Computed values

| compound | method | E_f (relative to the atom in c-Si) [eV] | net energy change on hopping [eV] |
|---|---|---|---|
| Si hopping along Si⁰-Si²⁺-O at a rough Si(001)/SiO2 interface (entry 27: Si-Si 2.45 Å, Si-O-Si 142°) at -1.0% strain | PET-MAD (a learned potential) | 3.19 | -0.757 |